DFT results

Crystal  Space group  Case  Method  Remark  Result
Ca2Cu4Zn3Al  P-4m2  -  r²SCAN+rVV10  -  DOS within ~0.4 eV of E_F 0.414 states/eV per atom
Yb3Pt4  R-3  neutral vacant Pt site (Vac_Pt) (site 2 of 3), 28-atom host supercell  TPSS  -  DOS within ~0.4 eV of E_F 0.461 states/eV per atom
AgAl7  R-3m  -  DFT (PBEsol)  -  DOS within ~0.4 eV of E_F 0.359 states/eV per atom
Ti2Co2Cu2GaAl  P-4m2  -  r²SCAN+SOC  -  DOS within ~0.4 eV of E_F 0.736 states/eV per atom
Cu6InGa  P-6m2  -  HISS  -  DOS within ~0.4 eV of E_F 0.226 states/eV per atom
MgIrRhAl  F-43m  -  DFT (PBEsol)  -  DOS within ~0.4 eV of E_F 0.325 states/eV per atom
TiCoCu2  P4/mmm  -  HSE06 hybrid DFT  -  DOS within ~0.4 eV of E_F 0.726 states/eV per atom
ScAg5  P4/mmm  Zn substituting for Ag (next to 9 Ag and 1 Sc), 1 in 20  HSE12s  -  DOS within ~0.4 eV of E_F 0.347 states/eV per atom
ScCoH3  Cmcm  neutral Sc vacancy, 40-atom cell  r2SCAN meta-GGA  doubtful: the average over energy may be far from the value at the Fermi level itself, and can even change the other way  DOS within ~0.4 eV of E_F 0.208 states/eV per atom
Nb6FeRh  Pm-3  neutral vacant Fe site (Vac_Fe), 32-atom host supercell  HSE03  -  DOS within ~0.4 eV of E_F 0.665 states/eV per atom
alpha-TiAu  -  Co incorporated on the Ti sublattice (Co_Ti), 1 in every 16 substituted  DFT (PBEsol)  -  DOS within ~0.4 eV of E_F 0.689 states/eV per atom; net μ_spin per cell 0.000 μ_B; largest single-site spin moment (m_max) 0.000 μ_B
BaRh2Sb  R-3m  -  rev-vdW-DF2  -  DOS within ~0.4 eV of E_F 0.615 states/eV per atom
HfNbSn2S8  -  neutral Hf-on-Sn antisite (Hf_Sn) (site 1 of 2) in a sheet, 36-atom host supercell  HSE06 hybrid DFT  -  DOS within ~0.4 eV of E_F 0.216 states/eV per atom
CaIr2RhAl4  R-3m  Ru incorporated on the Ir sublattice (Ru_Ir), x_Ru = 12.5%  HSE12  -  DOS within ~0.4 eV of E_F 0.131 states/eV per atom
Ba3MgO  Pm-3m  N incorporated on the O sublattice (N_O), 1 in every 8 substituted  TM  -  DOS within ~0.4 eV of E_F 0.955 states/eV per atom
PVS4  P-1  -  vdW-DF  -  DOS within ~0.4 eV of E_F 0.349 states/eV per atom; largest single-site spin moment (m_max) 1.291 μ_B